Simulation summary

Compound, Case, Theory, Remark, Result
scandium solute at the Σ3[11̄0](111) symmetrical tilt grain boundary in body-centered cubic molybdenum, "substituted for the most compressed Mo atom, one solute atom per 0.69 nm² of grain boundary", r²SCAN, this method missed its lab check, segregation energy from a substitutional site in bulk Mo (negative if bound) 0.87 eV
Si at the coincidence interface of Mo(110) with N-terminated TiN(111), "substituting on the most open Mo site, one solute atom per 0.98 nm², matched at 14:13 surface cells, rotated by 0.8°, TiN strained by 0.2% and -2.7%", r²SCAN, "not checked against measurements; an idealized interface, with no sites tried inside the TiN", segregation energy from a substitutional site in bulk Mo (negative if bound) -0.17 eV
interfacial F at coincident Mo(110)/3C-SiC(111) (Si-terminated), "substituting for Mo 1.7 Å from the interface plane, one solute atom per 0.84 nm², matched at 6:5 surface cells, rotated by 19.5°, SiC strained by 2.3% and 0.2%", r²SCAN, "not checked against measurements; an idealized interface, with no sites tried inside the SiC", segregation energy from a substitutional site in bulk Mo (negative if bound) -2.42 eV
W atom at the Mo/Ta coincidence interface with Mo(110) ∥ bcc Ta(110), "substituting on the most compressed Mo site, one solute atom per 0.63 nm², matched at 9:8 surface cells, rotated by 19.5°, Ta strained by 1.1% and 1.1%", r²SCAN, "not checked against measurements; an idealized interface, with no sites tried inside the Ta; an atom of the conductor has entered the other material", segregation energy from a substitutional site in bulk Mo (negative if bound) 0.00 eV
W solute atom at a CSL interface of Mo(110) and Ti(0001), "1 solute per 1.05 nm², 15:14 surface unit cell match, twist angle 0.4°, Ti strain 1.4% and -0.6%", RPBE, "not checked against measurements; an idealized interface, with no sites tried inside the Ti; the partner has distorted; a lower, rearranged form isn't counted", segregation energy from a substitutional site in bulk Mo (negative if bound) (most stable site) -0.30 eV
Nb solute atom at a CSL interface of Mo(110) and Ru(0001), "substituting on the most open Mo site, one solute atom per 1.05 nm², matched at 15:16 surface cells, rotated by 24.7°, Ru strained by 3% and 0.9%", r²SCAN, "not checked against measurements; an idealized interface, with no sites tried inside the Ru", segregation energy from a substitutional site in bulk Mo (negative if bound) -0.08 eV